DFT results

PBEsol predicts that a pair made of the lanthanum vacancy and a nitrogen interstitial defect in cubic Al<sub>2</sub>La (Fd-3m) (remark: not checked against measurements) has an E<sub>f</sub> − E<sub>f</sub>,min for N sites, Al-rich limit bounded by zero native defect formation energy of 0.53 eV, an E<sub>f</sub> − E<sub>f</sub>,min for N sites, La-rich limit bounded by zero native defect formation energy of 2.92 eV and an E<sub>f</sub> − E<sub>f</sub>,min for N sites at mid-range chemical potentials of 1.73 eV. RPBE gives a pair made of the aluminum vacancy and a nitrogen interstitial defect in orthorhombic Al<sub>6</sub>Re (Cmcm) (vacancy on the 8g Al site, in a hole beside the vacant site) (remark: not checked against measurements) an E<sub>f</sub> − E<sub>f</sub>,min for N sites, Al-rich limit bounded by zero native defect formation energy of 2.24 eV, an E<sub>f</sub> − E<sub>f</sub>,min for N sites, Re-rich limit bounded by zero native defect formation energy of 1.66 eV and an E<sub>f</sub> − E<sub>f</sub>,min for N sites at mid-range chemical potentials of 1.87 eV.